harmonic transition-state theory on rev-vdW-DF2 gives the reaction Rh(C2H4)(Cp)* → Rh(Cp)* + C2H4* on Rh(111) (remark: this method missed its lab check on barriers) a lg(k<sub>fwd</sub>/s⁻¹) at 200 °C of 8.6, a lg(k<sub>fwd</sub>/s⁻¹) at 300 °C of 9.3, a lg(k<sub>fwd</sub>/s⁻¹) at 400 °C of 9.8 and a lg(k<sub>rev</sub>/s⁻¹) at 300 °C, site-normalised, unit coverages of 7.5.

harmonic transition-state theory on RPBE//rev-vdW-DF2 predicts that the reaction cyclo[CH2CH2CH2CHCH]* → cyclo[CH2CH2CHCHCH]* + H* on Si-terminated TiSi(210) (axes b < c < a) has a lg(k<sub>fwd</sub>/s⁻¹) at 200 °C of 2.2, a lg(k<sub>fwd</sub>/s⁻¹) at 300 °C of 3.9, a lg(k<sub>fwd</sub>/s⁻¹) at 400 °C of 5.2, a lg(k<sub>rev</sub>/s⁻¹) at 300 °C, site-normalised, unit coverages of 9.6 and a log10 of the reactive sticking coefficient at 300 °C of -14.0.

harmonic transition-state theory on rev-vdW-DF2 gives the reaction AlH* → Al* + H* on Al/Sc-terminated Al3Sc(111) (remark: this method missed its lab check on barriers) a lg(k<sub>fwd</sub>/s⁻¹) at 200 °C of 9.8, a lg(k<sub>fwd</sub>/s⁻¹) at 300 °C of 10.3, a lg(k<sub>fwd</sub>/s⁻¹) at 400 °C of 10.7 and a lg(k<sub>rev</sub>/s⁻¹) at 300 °C, site-normalised, unit coverages of 8.3.

harmonic transition-state theory on rev-vdW-DF2 predicts that dissociation of adsorbed SiCl<sub>3</sub>OC(CH<sub>3</sub>)(CHC(CH<sub>3</sub>)(O)) into adsorbed acetylacetonate (acac) and adsorbed SiCl<sub>3</sub> on the Ni/Si-terminated (111) surface of NiSi (acac: acetylacetonate) (remark: this method missed its lab check on barriers; a lower, chelated state may have been missed; only an estimate, as no saddle converged) has a lg(k<sub>fwd</sub>/s⁻¹) at 200 °C of 1.2, a lg(k<sub>fwd</sub>/s⁻¹) at 300 °C of 3.2 and a lg(k<sub>fwd</sub>/s⁻¹) at 400 °C of 4.6.

harmonic transition-state theory on r²SCAN+rVV10//rev-vdW-DF2 predicts that (CH<sub>3</sub>)<sub>3</sub>CNH* decomposition to (CH<sub>3</sub>)<sub>3</sub>CN* + H* over Mo/N-terminated β-Mo<sub>2</sub>N(001) (remark: the same calculation in rev-vdW-DF2 missed its lab check on barriers) has a lg(k<sub>fwd</sub>/s⁻¹) at 200 °C of 3.9, a lg(k<sub>fwd</sub>/s⁻¹) at 300 °C of 5.6, a lg(k<sub>fwd</sub>/s⁻¹) at 400 °C of 6.8 and a lg(k<sub>rev</sub>/s⁻¹) at 300 °C, site-normalised, unit coverages of 1.6.

harmonic transition-state theory on r²SCAN+rVV10//rev-vdW-DF2 gives the dissociation of adsorbed Al(CH<sub>3</sub>CH(CH<sub>2</sub>)CH<sub>3</sub>)(Cp) into adsorbed Al(CH<sub>3</sub>CH(CH<sub>2</sub>)CH<sub>3</sub>) and adsorbed Cp on the Al/Ir-terminated IrAl(110) surface (remark: the same calculation in rev-vdW-DF2 missed its lab check on barriers; the saddle is mainly another motion than the bond's breaking) a lg(k<sub>fwd</sub>/s⁻¹) at 200 °C of 5.2, a lg(k<sub>fwd</sub>/s⁻¹) at 300 °C of 6.7, a lg(k<sub>fwd</sub>/s⁻¹) at 400 °C of 7.8 and a lg(k<sub>rev</sub>/s⁻¹) at 300 °C, site-normalised, unit coverages of 7.7.

harmonic transition-state theory on optB88-vdW//rev-vdW-DF2 predicts that the reaction Si<sub>2</sub>H<sub>6</sub>* + F* → SiH<sub>3</sub>SiH<sub>2</sub>* + HF* on the Mo(111) surface (remark: the same calculation in rev-vdW-DF2 missed its lab check on barriers; the path may rise further; only an estimate, as no saddle converged; further bonds break past the saddle) has a log10(k<sub>f</sub>/s⁻¹) at 200 °C, per site at unit coverages of 10.9, a log10(k<sub>f</sub>/s⁻¹) at 300 °C, per site at unit coverages of 11.1, a log10(k<sub>f</sub>/s⁻¹) at 400 °C, per site at unit coverages of 11.2 and a lg(k<sub>rev</sub>/s⁻¹) at 300 °C, site-normalised, unit coverages of 12.3.

harmonic transition-state theory on r²SCAN+rVV10//rev-vdW-DF2 predicts that the reaction CH2C(O)CHC(CH)O* → CH2C(O)CHC(C)O* + H* on Ru(0001) (remark: the same calculation in rev-vdW-DF2 missed its lab check on barriers) has a lg(k<sub>fwd</sub>/s⁻¹) at 200 °C of 9.9, a lg(k<sub>fwd</sub>/s⁻¹) at 300 °C of 10.5, a lg(k<sub>fwd</sub>/s⁻¹) at 400 °C of 10.9 and a lg(k<sub>rev</sub>/s⁻¹) at 300 °C, site-normalised, unit coverages of 7.2.

harmonic transition-state theory on RPBE//rev-vdW-DF2 gives the reaction cyclo[CCHCHCHCH]* → CHCHCHCHC* on Si-terminated C54-TiSi2(111) (remark: the surface itself rearranges) a lg(k<sub>fwd</sub>/s⁻¹) at 200 °C of -0.4, a lg(k<sub>fwd</sub>/s⁻¹) at 300 °C of 2.1, a lg(k<sub>fwd</sub>/s⁻¹) at 400 °C of 3.8 and a log10 k<sub>b</sub>(300 °C) in s⁻¹, backward reaction of -1.9.

harmonic transition-state theory on optB88-vdW//rev-vdW-DF2 predicts that SiCl<sub>2</sub>I(ads) → SiCl<sub>2</sub>(ads) + I(ads) on Si-terminated PtSi(011) (axes b < a < c) (remark: the same calculation in rev-vdW-DF2 missed its lab check on barriers) has a lg(k<sub>fwd</sub>/s⁻¹) at 200 °C of 10.8, a lg(k<sub>fwd</sub>/s⁻¹) at 300 °C of 11.1, a lg(k<sub>fwd</sub>/s⁻¹) at 400 °C of 11.3 and a lg(k<sub>rev</sub>/s⁻¹) at 300 °C, site-normalised, unit coverages of 7.5.

harmonic transition-state theory on rev-vdW-DF2 gives the reaction AlHCl* → AlCl* + H* on Al/Rh-terminated RhAl(110) (remark: this method missed its lab check on barriers; a bond is so stretched that an adsorbate may be little more than its pieces) a lg(k<sub>fwd</sub>/s⁻¹) at 200 °C of 13.0, a lg(k<sub>fwd</sub>/s⁻¹) at 300 °C of 13.1 and a lg(k<sub>fwd</sub>/s⁻¹) at 400 °C of 13.1.

harmonic transition-state theory on optB88-vdW//rev-vdW-DF2 gives Al(CH3)2Cl* + RuF5* -> Al(CH3)2ClF* + RuF4* on Al-terminated RuAl (100) (remark: the same calculation in rev-vdW-DF2 missed its lab check on barriers) a log10(k<sub>f</sub>/s⁻¹) at 200 °C, per site at unit coverages of 8.7, a log10(k<sub>f</sub>/s⁻¹) at 300 °C, per site at unit coverages of 9.5, a log10(k<sub>f</sub>/s⁻¹) at 400 °C, per site at unit coverages of 10.1 and a lg(k<sub>rev</sub>/s⁻¹) at 300 °C, site-normalised, unit coverages of -11.2.

harmonic transition-state theory on r²SCAN+rVV10//rev-vdW-DF2 predicts that CNH(a) → CN(a) + H(a) on the W(110) facet (remark: the same calculation in rev-vdW-DF2 missed its lab check on barriers) has a lg(k<sub>fwd</sub>/s⁻¹) at 200 °C of 3.5, a lg(k<sub>fwd</sub>/s⁻¹) at 300 °C of 5.2, a lg(k<sub>fwd</sub>/s⁻¹) at 400 °C of 6.4 and a lg(k<sub>rev</sub>/s⁻¹) at 300 °C, site-normalised, unit coverages of -4.0.

harmonic transition-state theory on RPBE//rev-vdW-DF2 predicts that decomposition of adsorbed CF<sub>2</sub>CO to adsorbed CF<sub>2</sub> and adsorbed CO on the Ir(211) surface has a lg(k<sub>fwd</sub>/s⁻¹) at 200 °C of 13.0, a lg(k<sub>fwd</sub>/s⁻¹) at 300 °C of 13.1, a lg(k<sub>fwd</sub>/s⁻¹) at 400 °C of 13.1, a lg(k<sub>rev</sub>/s⁻¹) at 300 °C, site-normalised, unit coverages of -9.7 and a log10 of the reactive sticking coefficient at 300 °C of 0.0.

harmonic transition-state theory on RPBE//rev-vdW-DF2 predicts that the decomposition of adsorbed Ta(NH<sub>3</sub>)F<sub>5</sub> to adsorbed Ta(NH<sub>3</sub>)F<sub>4</sub> and adsorbed F on the nitrogen-terminated (10-11) face of ε-TaN has a lg(k<sub>fwd</sub>/s⁻¹) at 200 °C of 11.1, a lg(k<sub>fwd</sub>/s⁻¹) at 300 °C of 11.4, a lg(k<sub>fwd</sub>/s⁻¹) at 400 °C of 11.6 and a lg(k<sub>rev</sub>/s⁻¹) at 300 °C, site-normalised, unit coverages of 1.2.

harmonic transition-state theory on rev-vdW-DF2 gives SiCl<sub>2</sub>(ads) → SiCl(ads) + Cl(ads) on Si-terminated IrSi(011) (axes b < a < c) (remark: this method missed its lab check on barriers) a lg(k<sub>fwd</sub>/s⁻¹) at 200 °C of 9.1, a lg(k<sub>fwd</sub>/s⁻¹) at 300 °C of 9.8, a lg(k<sub>fwd</sub>/s⁻¹) at 400 °C of 10.2, a lg(k<sub>rev</sub>/s⁻¹) at 300 °C, site-normalised, unit coverages of 9.2 and a log10 of the reactive sticking coefficient at 300 °C of 0.0.